Simulation summary

[r²SCAN] GaV8 in I4/mmm, tetragonal: formation energy = -0.10 eV/atom
[r2SCAN+U] ZnV3O8 in Iba2: formation energy = -2.27 eV/atom
[r²SCAN] HfNTi in Cmmm, orthorhombic: formation energy = -1.39 eV/atom
[r²SCAN] CaTeO4 in Pbcn: formation energy = -1.96 eV/atom
[r²SCAN] 4H-barium ruthenate in P6_3/mmc, hexagonal: formation energy = -2.06 eV/atom
[r2SCAN+rVV10] AlIn2Sb3 in I-4m2, tetragonal: formation energy = -0.21 eV/atom
[r²SCAN] GaSn3Sr2 in P6_3/mmc, hexagonal: formation energy = -0.56 eV/atom
[r²SCAN] As4Ba3Si2 in C2/c, monoclinic: formation energy = -1.00 eV/atom
[r²SCAN] CdGaSbTe in R3m, rhombohedral: formation energy = -0.36 eV/atom
[r²SCAN] Al2O7Sb2Sr in R32, rhombohedral: formation energy = -2.53 eV/atom
[r²SCAN] ordered Mg0.5Hg0.25Zn0.25S in I-42m, tetragonal: formation energy = -1.11 eV/atom
[r²SCAN] Se4SiZn2 in I-4, tetragonal: formation energy = -0.69 eV/atom
[r²SCAN] NiTaO4 in I41md: formation energy = -2.19 eV/atom
[r²SCAN] palmierite-type Ba3Nb2O8 in R-3m, rhombohedral: formation energy = -3.16 eV/atom
[r²SCAN] Gd3O7Tc in Cmcm, orthorhombic: formation energy = -3.10 eV/atom
[r²SCAN] GaNi6Sn in P4/mmm, tetragonal: formation energy = -0.20 eV/atom
[r2SCAN0] GaLuO3 in P6_3cm, hexagonal: formation energy = -3.05 eV/atom
[r²SCAN] Ba2O7Ta2 in Cmcm, orthorhombic: formation energy = -3.29 eV/atom
[r²SCAN] AlPt6Ti in Fm-3m, cubic: formation energy = -0.83 eV/atom
[HSE] Bi2O10Te3 in C2/c, monoclinic: formation energy = -0.98 eV/atom
[r²SCAN] LaNiSi in I4_1md, tetragonal: formation energy = -0.73 eV/atom
[r2SCAN+rVV10] HfMoSb4 in Cm: formation energy = -0.26 eV/atom
[r²SCAN] Ge2Ni3Sc in P6_3/mmc, hexagonal: formation energy = -0.52 eV/atom
[r²SCAN] AuBiPd4 in C2/m, monoclinic: formation energy = -0.18 eV/atom
[GGA-PBEsol] BaMo6S8 in R-3, rhombohedral: formation energy = -0.99 eV/atom
[r²SCAN] Ni2PRh in I-4, tetragonal: formation energy = -0.42 eV/atom
[r²SCAN] Sc4PS3 in Pm-3m: formation energy = -2.05 eV/atom
[optB86b-vdW] YC in C2/m: formation energy = -0.34 eV/atom
[r²SCAN] diiron phosphide in P-62m, hexagonal: formation energy = -0.31 eV/atom [lab value: formation enthalpy = -161 kJ/mol (298 K)]
[r²SCAN] InRh2Si in Pmmn, orthorhombic: formation energy = -0.68 eV/atom
[r2SCAN+U] BiBrCu6O8 in Fm-3m, cubic: formation energy = -0.90 eV/atom
[r2SCAN+rVV10] AsCuGa2S2 in I-4m2, tetragonal: formation energy = -0.58 eV/atom